{"compound": "β-HgI₂", "experiment": "HgI2 (phase not stated): electron mass = 0.36 m_e (in the basal plane, polaron mass, at 5 K or lower, cyclotron resonance)", "method": "DFT-LDA", "effective mass of electrons [mₑ]": 0.71}
{"compound": "Ba₂PbZr₃O₉", "space_group": "C2, no. 5", "system": "(100) in-plane biaxial strain of +3.6%", "method": "DFT-LDA", "effective mass of electrons [mₑ]": 0.69}
{"compound": "SnPt2Se6", "space_group": "C2/m", "system": "+0.5% uniaxial strain along [010]", "method": "DFT-LDA", "effective mass of electrons [mₑ]": 0.37}
{"compound": "Cd₂Si₂Sb₃P", "space_group": "C2, no. 5", "method": "DFT (PBEsol)", "effective mass of electrons [mₑ]": 0.06}
{"compound": "Be₃Cd₃SeTe₅", "space_group": "P3m1, no. 156", "system": "using the Be₃Zn₃SeTe₅ cell parameters", "method": "HSEsol", "effective mass of electrons [mₑ]": 0.24}
{"compound": "Ca2CrO3I", "space_group": "P4/nmm", "method": "HSE06+D3(BJ)", "effective mass of electrons [mₑ]": 2.24}
{"compound": "K₂SeF₂Cl₄", "space_group": "I4/mmm, no. 139", "method": "r2SCAN meta-GGA", "effective mass of electrons [mₑ]": 0.79}
{"compound": "C₆H₁₈B₃Cl₆N₃Ge₃", "space_group": "R3c, no. 161", "method": "rVV10", "effective mass of electrons [mₑ]": 0.82}
{"compound": "pyrochlore Lu₂Pt₂O₇", "system": "(111) in-plane biaxial strain of -3.6%", "method": "mBJ", "effective mass of electrons [mₑ]": 1.28}
{"compound": "CsHS", "space_group": "P2₁/m, no. 11", "method": "SCAN", "effective mass of electrons [mₑ]": 0.40}
{"compound": "BaSBr", "space_group": "Immm, no. 71", "method": "MS1", "effective mass of electrons [mₑ]": 0.91}
{"compound": "Ba₂MgF₆", "space_group": "I4/mmm, no. 139", "method": "DFT (PBEsol)", "effective mass of electrons [mₑ]": 0.65}
{"compound": "wolframite-type MgWO₄", "system": "under biaxial strain of +1% in the (001) plane, other dimensions fixed", "method": "r2SCAN meta-GGA", "effective mass of electrons [mₑ]": 2.24}
{"compound": "AuInGeSe₂S₂", "space_group": "C2, no. 5", "method": "r2SCAN meta-GGA", "effective mass of electrons [mₑ]": 0.16}
{"compound": "Sn₃SiS₄Se₄", "space_group": "P2/m, no. 10", "method": "HLE17", "effective mass of electrons [mₑ]": 0.49}
{"compound": "W₂Mo₂Se₃Te₅", "space_group": "Cm, no. 8", "system": "P = 2 GPa", "method": "mTASK", "remark": "doubtful", "effective mass of electrons [mₑ]": 0.76}
{"compound": "CsMg₃ZnPAs₂", "space_group": "Pmm2, no. 25", "system": "(010) in-plane biaxial strain of -1.5%", "method": "DFT-LDA", "effective mass of electrons [mₑ]": 0.25}
{"compound": "C₈H₇BrO₂", "space_group": "P1̄, no. 2", "system": "P = 8 GPa", "method": "HSE06+D3(BJ)", "remark": "doubtful: the cell isn't fully relaxed", "effective mass of electrons [mₑ]": 2.97}
{"compound": "Ca₂Ti₂SnO₈", "space_group": "C2/m, no. 12", "system": "under uniaxial strain of +1.5% in the [001] direction", "method": "DFT-LDA", "remark": "doubtful", "effective mass of electrons [mₑ]": 2.06}
{"compound": "CH₄", "space_group": "I4̄3m, no. 217", "system": "P = 0.5 GPa", "method": "rVV10", "effective mass of electrons [mₑ]": 0.64}
{"compound": "CaZnO₂", "space_group": "Pmmn, no. 59", "method": "revTPSS", "effective mass of electrons [mₑ]": 0.29}
{"compound": "KTaO3", "space_group": "Pm-3m", "system": "-1% biaxial strain in the (110) plane", "experiment": "unstrained KTaO3 (perovskite, Pm-3m): electron mass = 0.8 m_e (density-of-states, Seebeck coefficient)", "method": "HSE06 hybrid DFT", "effective mass of electrons [mₑ]": 0.40}
{"compound": "Rb₂CaMgSb₂", "space_group": "P4̄m2, no. 115", "method": "HSE06 hybrid DFT", "effective mass of electrons [mₑ]": 0.17}
{"compound": "C₄H₁₂F₄O₂Se₂Sn₂", "space_group": "P1̄, no. 2", "system": "under uniaxial strain of -2.4% in the [100] direction", "method": "rVV10", "effective mass of electrons [mₑ]": 1.30}